Computed values

Rh/O/Rh sandwich with fcc (001) leads and an O coverage of 3.5 atoms/nm², lower layer first, close-packed rows parallel
functional: PBEsol + Landauer transport
remark: the same calculation in r2SCAN missed its lab check on sharp joins of pure metals; an idealized interface
AR: 0.149 fΩ m²
mean electron reflection probability: 25.9 %
G/A (Landauer): 1.744 ×10¹⁵ S/m²

α-cristobalite SiO2(101) surface with 4.9 single silanols/nm², etch step (*O)3Si(SH) + HF(g) → (*O)2SiF(SH) + *OH (HF breaking the Si-O back bond), 1.63 nm² surface cell
functional: HSE06-D3(BJ)//r2SCAN+rVV10 with a CCSD(T) cluster correction
remark: r2SCAN+rVV10 missed its lab check on barriers
intrinsic activation barrier (referenced to the adsorbed reactants): 1.52 eV
transition-state energy relative to the separated reactants: 1.01 eV
back-reaction barrier: 0.34 eV
effective barrier (largest energy rise from an earlier to a later state along the pathway): 1.52 eV

one Sn atom on a perfect, vacancy-free 1T-HfSe2 ML sheet (freestanding), at its adsorption site
functional: r2SCAN+rVV10
remark: the spin state depends on the k-mesh
Hirshfeld atomic spin moment, Sn: 0.04 μ_B
N↑ − N↓: 2 μ_B

wurtzite aluminum nitride (space group No. 186), Ir(Al) defect, in the q = +2 charge state
functional: r2SCAN + T-matrix
remark: not checked against measurements; the defect's scattering is probably a little low; a weak resonance can come from the cell's size
resonance frequency for phonon scattering: 2.3 THz

AbC BaC-stacked antiparallel heterobilayer of PtSe2 on HfS2, stacking order: bottom → top, anions: uppercase, in-plane lattices: strained to match
functional: r2SCAN+rVV10
remark: not checked against measurements
E_VBM − E_vac(top) at 0.16 of the way from Γ to M: -5.892 eV
wavefunction weight on layer 1 from the bottom at the valence band edge Ev: 0.00 %
wavefunction weight on layer 2 from the bottom at the valence band edge Ev: 100 %
E_CBM at M w.r.t. the vacuum above the top surface: -5.191 eV
layer 1 character of the conduction-band minimum (bottom layer = 1): 99 %
layer 2 character of the conduction-band minimum (bottom layer = 1): 1 %

amorphous InGaZnO4 (cooled at 270 K/ps), O atom (bonded to 3 In and 1 Ga; 2.87 Å from the defect) at interstitial H (charge -1; as a hydroxyl; nearest metals Ga at 2.2 Å, In at 2.6 Å, In at 2.6 Å, Zn at 2.9 Å and In at 3.4 Å)
functional: r2SCAN
remark: not checked against measurements; a learned potential made the glass; it may ionize in a larger cell; metals trap two of the electrons, and in HSE06 such forms are almost never as stable as charge +1; without the cell's charged background, about 0.2 eV higher per unit of positive charge; with the core hole its sign may differ
O 1s binding energy shift in the initial-state approximation, relative to the O mean in the pristine film: 0.20 eV
initial-state O 1s core-level binding energy shift relative to the same atom in the defect-free structure: -0.01 eV

gas-phase dissociation c-C4F7 → c-C4F6 + F, parent molecule: heptafluorocyclobutyl radical
functional: B2GP-PLYP-D3(BJ)//ωB97X-D3(BJ)
remark: not checked against measurements
bond dissociation energy (BDE) at 0 K: 2.18 eV

tetragonal-phase Hf0.5Zr0.5O2 with space group P42/nmc, lattice-matched to the polar phase's (111) plane under -2% biaxial strain, own minimum-energy orientation, cation disorder from a single Hf16Zr16O64 SQS
functional: LDA
remark: not checked against measurements; the tetragonal cell is distorted, and is tetragonal only on average
calculated bandgap: 3.78 eV

4H-SiC(0001) surface with each topmost Si atom terminated by one H atom, etch step (*C)3SiH + HF(g) + H2O(g) → (*C)3SiF + H2(g) + H2O(g) (HF replacing H, with H2O as the proton's relay), 0.98 nm² surface cell
functional: r2SCAN+rVV10
remark: on the hexagonally stacked one of this polytype's two terraces
zero-point vibrational energy (ZPVE) correction to the barrier height from the adsorbed state: -0.01 eV
ΔZPE (separated reactants → TS): 0.13 eV
ZPVE correction to ΔE_coads of the two molecules in the pre-reaction state: 0.13 eV
ΔZPE of reaction (isolated reactants to isolated products): -0.13 eV

the gas-phase dissociative electron attachment e⁻ + SiFClBr → SiFCl⁻ + Br
functional: r2SCAN-D4//ωB97X-D3(BJ)
remark: not checked against measurements
thermodynamic threshold energy at 0 K: 1.47 eV

the reaction Ru(Me-amd)2(CO)2* → Ru(Me-amd)2(CO)* + CO* on Ru(0001) precovered with 10.1 H per nm², 1.59 nm² cell, Me-amd: N,N'-dimethylacetamidinate
functional: harmonic transition-state theory on optB88-vdW//rev-vdW-DF2
remark: the same calculation in rev-vdW-DF2 missed its lab check on clean surfaces' barriers; the search may have missed a lower arrangement of the layer; may be too fast, as any rise to the separated fragments isn't counted
log10 kf(200 °C) in s⁻¹: 10.0
log10 kf(300 °C) in s⁻¹: 10.4
log10 kf(400 °C) in s⁻¹: 10.7

non-crystalline In-Zn oxide of metal composition In:Zn = 1:2, O atom (bonded to 3 In and 1 Zn; 3.31 Å from the defect) at interstitial H (charge +1; as a hydroxyl; nearest metals Zn at 2.5 Å, Zn at 2.6 Å, In at 2.6 Å, In at 2.6 Å and Zn at 2.8 Å)
functional: HSE06 on r2SCAN geometries
remark: such values missed their lab check; a learned potential made the glass
electric quadrupole coupling constant C_Q of the O-17 nucleus: 2.23 MHz

Si(100)-(2×1) with one Si–OH and one Si–H per dimer and all Si–OH sites along the same edge of the row, reaction OH* + BuSH → SBu* + H2O (BuSH = butanethiol), cell footprint 1.18 nm², gas pressure set to 10 Pa
functional: transition-state theory on r2SCAN+rVV10
remark: this method missed its lab check on sticking probabilities
Ea(from adsorbed state, 250 °C) in the Arrhenius rate law: 1.08 eV
log10 of the forward prefactor in s⁻¹ at 250 °C, with the adsorbed state as the initial state: 11.9
base-10 logarithm of the unimolecular rate constant from the adsorbed state in s⁻¹ at 250 °C: 1.5
log10 of the back-reaction rate constant in s⁻¹ at 250 °C: 2.4
log10 of the fraction of impinging molecules that react at 250 °C: -11.1

neutral Al atom interacting with a neutral Cu atom in vacuum, collision: head-on, energy: CM frame, electronic state: lowest found
functional: scalar-relativistic PBE0
remark: not checked against measurements
distance of closest approach r0 at E = 1 eV: 1.693 Å
distance of closest approach r0 at E = 3 eV: 1.582 Å
distance of closest approach r0 at E = 10 eV: 1.369 Å
distance of closest approach r0 at E = 30 eV: 1.126 Å
distance of closest approach r0 at E = 100 eV: 0.878 Å
distance of closest approach r0 at E = 300 eV: 0.670 Å

reaction AlH3(OH2)⁺(g) → AlH2(OH2)⁺(g) + H(g)
functional: ωB97M-V//ωB97X-D3(BJ)
remark: not checked against measurements
dissociation energy at 0 K: 0.22 eV

low-k organosilicate glass (SiCOH) with a 2:3 CH3:Si ratio (Si27C18O45H54 supercell), one CO2 molecule, saddle point at a single cell's diffusion bottleneck, whose center is 1.68 Å from the closest atom of the guest-free glass, closest contact d(O–H) = 2.33 Å
functional: r2SCAN+rVV10
remark: the glass is a bond-switching model
rigid-host harmonic frequency ω of guest mode 7 (in descending order of frequency): 100 cm⁻¹
rigid-host harmonic frequency ω of guest mode 8 (in descending order of frequency): 70 cm⁻¹

SiO + I⁻ channel of DEA to gaseous SiOI
functional: r2SCAN-D4//ωB97X-D3(BJ)
remark: not checked against measurements
thermodynamic threshold energy at 0 K: -2.08 eV

a-HfO2 (6.7 OH/nm²), reaction Hf(MeCp)2Me2 → Hf(MeCp)2Me* + Me* (Hf(MeCp)2Me2 = dimethylbis(methylcyclopentadienyl)hafnium), 1.19 nm² supercell
functional: rev-vdW-DF2//r2SCAN+rVV10
remark: not checked against measurements; one patch of a glass that a learned potential made; other bonds change too
reaction energy from the separated reactants to the adsorbed products, with the surface annealed: -0.75 eV

chalcopyrite TlCuSe2, relaxed using the r2SCAN functional
functional: LAK + Boltzmann transport with a constant mean free path
remark: the same calculation in r2SCAN missed its lab check; its Fermi surface is small, so slight doping could change this greatly; it has a gap, or nearly one, in some functional, so may be no metal
295 K ordinary Hall coeff. (low field, B along a, − for electrons, + for holes): -551 ×10⁻¹⁰ m³/C
ordinary Hall coefficient R0 in the low-field limit (T = 295 K, H ∥ c, negative for electrons): -3810 ×10⁻¹⁰ m³/C
direction-averaged initial slope dρ_H/dB of the ordinary Hall resistivity at 295 K (negative if electron-like): -1640 ×10⁻¹⁰ m³/C

rutile titanium dioxide, Ga(Ti) defect, charge 0, spin 1/2, about C1 symmetry, nucleus: Ga with 6 O at 1.93 to 2.04 Å, part of the defect, 2.04 Å from the atom with the most spin
functional: PBEsol on HSE06 geometries
remark: the isotropic part lacks core polarization
Fermi contact term for ⁶⁹Ga: -55.3 MHz
b(⁶⁹Ga) (axial hf term, A∥ = a + 2b): -0.49 MHz

BCl3 on unpassivated, bare W(110), molecular adsorbate, areal density 0.88 nm⁻²
functional: vdW-DF2
remark: at best metastable, as a reacted form is lower in r2SCAN+rVV10
shortest B-W bond length between adsorbate and surface: 2.43 Å

a-InGaZnO (In:Ga:Zn = 2:2:1), O atom (bonded to 2 In and 1 Zn at 1.93 to 2.09 Å), melt-quench model no. 3, without defects
functional: r2SCAN
remark: such values missed their lab check; a learned potential made the glass
electric quadrupole coupling constant C_Q of the O-17 nucleus: 5.67 MHz
electric field gradient asymmetry parameter: 0.10

gas-phase abstraction reaction of WF6 with SiCl3 to give WF5 and SiCl3F
functional: PBE0-D3(BJ)//ωB97X-D3(BJ)
remark: the same calculation in ωB97M-V missed its lab check on activation energies; strong spin-orbit coupling is left out
298 K activation enthalpy for the doublet channel measured from the separated-reactant asymptote: 3.0 kJ mol⁻¹

iPrOH adsorbed on bare rutile SnO2(110), coverage 0.78 per nm², intact
functional: r2SCAN+rVV10 in VASP
remark: depends on the slab's thickness
E_ads (negative for stable adsorption): -2.12 eV